Calculated properties

formula; symmetry; method; alloy formation enthalpy from the C2/m parent compounds In2Si2O7 and Sc2Si2O7 [meV/atom]
monoclinic ScIn3Si4O14; C2; PBEsol; 2.228